Simulation summary

With HLE16, we obtain for Li2Sr2PAs (P-6m2) (on the lattice of Li2Ba2PAs) a calculated smallest valence-to-conduction band gap at the same k-point of 1.456 eV. With HLE16, we obtain for ordered Al$_{0.6}$Ga$_{0.4}$As (Imm2, orthorhombic) a calculated band-gap energy of 1.59 eV. With r2SCAN+SOC, we obtain for the Ti-Sn compound Ti$_{2}$Sn (P6$_{3}$/mmc, hexagonal) ((0001) biaxial strain, ε = +3%) an electronic DOS in a window of about ±0.2 eV centered on the Fermi energy of 0.546 states/eV per atom, an E(ε) − E(0) of 29.43 meV per atom and a half-trace of the in-plane stress tensor (compression negative) of 8.058 GPa. With DFT-PBEsol, we obtain for ZrRuIr6 (P4/mmm) an elastic stiffness c33 of 533.1 GPa, an elastic stiffness c44 of 246.5 GPa, a ν$_{H}$ of 0.248, a longitudinal acoustic velocity (polycrystalline average) of 5.553 km/s, a v$_{t}$ (polycrystal) of 3.214 km/s and a θ$_{D}$ from the mean sound velocity of 434.5 K. With PET-MAD-S 1.6 (machine-learned potential), we obtain for In$_{4}$GeBi$_{2}$S (I$\bar{4}$2m, tetragonal) a mean atomic volume of 32.7 A^3/atom. With DFT-r2SCAN, we obtain for CdHgZn2Te2Se2 (P2) a calculated band-gap energy of 0.68 eV. With QSGW, we obtain for the cadmium zinc sulfide CdZn$_{2}$S$_{3}$ (P3m1, trigonal) (1.5 GPa) a calculated smallest valence-to-conduction band gap at the same k-point of 3.346 eV. With rSCAN, we obtain for NbCu2 (P6/mmm) an electronic DOS in a window of about ±0.4 eV centered on the Fermi energy of 0.352 states/eV per atom. Calculations on selenium(IV) oxide (Aea2, orthorhombic) with rVV10 yield a calculated smallest valence-to-conduction band gap at the same k-point of 1.718 eV. With DFT-PBEsol, we obtain for BiIrTi6 (Pm-3) a compression modulus of 146 GPa. With DFT-HSE06, we obtain for Y$_{3}$Sb$_{2}$Te (P$\bar{3}$m1, trigonal) an enthalpy of formation of -1.50 eV per atom. Calculations on the titanium aluminum nitride Ti$_{2}$AlN (R3m, rhombohedral) with DFT-PBEsol yield a (ρλ)_ab of 12.77 10⁻¹⁶ Ω m² and a (ρλ)_c of 18.95 10⁻¹⁶ Ω m². With OFR2, we obtain for the sodium zirconium sulfide NaZrS$_{2}$ (R$\bar{3}$m, rhombohedral) a mean atomic volume of 19.3 A^3/atom. With HSE06+D3(BJ), we obtain for Tl$_{3}$GaO$_{4}$Cl$_{4}$ (Fmm2, orthorhombic) a compression modulus of 36 GPa. With r2SCAN+SOC, we obtain for the magnesium chromium chloride MgCrCl$_{6}$ (R$\bar{3}$, rhombohedral) a magnetic moment of 0.25 μB per atom. Calculations on ordered In$_{0.2}$Ga$_{0.8}$Bi (I$\bar{4}$m2, tetragonal) with DFT-r2SCAN yield a mass density of 7.168 g/cm^3, an average nearest-neighbor distance of 2.774 Å, a lattice parameter along the a axis of 4.552 Å, a c lattice constant of 32.17 Å and a mean bond length between the Bi site and its 4 nearest neighbours of 2.788 Å. Calculations on Ca$_{2}$La$_{4}$Sn$_{2}$AsN (I4/mmm, tetragonal) with DFT-HSE06 yield an enthalpy of formation of -0.95 eV per atom. With MS2, we obtain for SnGeSi6 (Pmm2) (at 1 GPa) a calculated band-gap energy of 0.64 eV. With DFT-PBEsol, we obtain for Li$_{2}$InGaS$_{3}$Se (P1, triclinic) a compression modulus of 41 GPa. Calculations on CoAsTe (Pmn2$_{1}$, orthorhombic) with r2SCAN+rVV10 (remark: doubtful: it includes the strain energy of another functional's geometry) yield an enthalpy of formation of -0.25 eV per atom. With DFT-HSE06, we obtain for ordered Mg$_{0.75}$Hg$_{0.25}$Te (P$\bar{4}$3m, cubic) an alloy formation enthalpy from the F$\bar{4}$3m parent compounds HgTe and MgTe of 6.051 meV per atom. Calculations on SrW2O6 (C2/m) (-1.5% biaxial strain in the (001) plane) with HISS+SOC yield a lowest zone-center optical phonon frequency (negative if imaginary) of 115.8 cm⁻¹. With AM05, we obtain for HfNb (Fd-3m) an electronic DOS in a window of about ±0.2 eV centered on the Fermi energy of 1.609 states/eV per atom and a Fermi velocity averaged over the Fermi surface of 4.304 10⁵ m/s. Calculations on Sc2ZnGeN4 (I-4) (+2.4% biaxial strain in the (110) plane, other dimensions held) with MACE-MPA-0 (machine-learned potential) yield an E(ε) − E(0) of 13.06 meV per atom and a half-trace of the in-plane stress tensor (compression negative) of 6.339 GPa. With DFT-HSE06, we obtain for the potassium calcium cadmium antimonide K$_{2}$CaCdSb$_{2}$ (P$\bar{4}$m2, tetragonal) (uniaxial strain ε = +2.4% along [100]) (remark: without LO-TO splitting) a highest optical phonon frequency at Γ of 207 cm⁻¹. Calculations on RbKSb2S4 (C2) with DFT-PBEsol yield a mean atomic volume of 30.4 A^3/atom. Calculations on the titanium niobium aluminum nitride Ti$_{3}$NbAl$_{2}$N$_{2}$ (P3m1, trigonal) with r2SCAN+SOC yield an electronic DOS in a window of about ±0.2 eV centered on the Fermi energy of 0.443 states/eV per atom. Calculations on the calcium silver zinc silicide CaAgZnSi$_{2}$ (I$\bar{4}$m2, tetragonal) ((001) biaxial strain, ε = +3%) with PET-OMat-S (machine-learned potential) (remark: without LO-TO splitting) yield a highest optical phonon frequency at Γ of 433 cm⁻¹. With r2SCANh, we obtain for CsRb$_{2}$TaPo$_{4}$ (I$\bar{4}$2m, tetragonal) a calculated band-gap energy of 1.87 eV. Calculations on the iridium silicide Ir$_{2}$Si$_{3}$ (P$\bar{3}$m1, trigonal) with DFT-HSE06 yield a calculated band-gap energy of 0.00 eV. With DFT-PBEsol, we obtain for Ga$_{2}$MoWO$_{8}$F$_{2}$ (P$\bar{4}$m2, tetragonal) a mean atomic volume of 13.1 A^3/atom. With DFT-PBEsol, we obtain for the potassium sodium hydride KNa$_{2}$H$_{3}$ (Immm, orthorhombic) (remark: without LO-TO splitting) a highest optical phonon frequency at Γ of 941 cm⁻¹.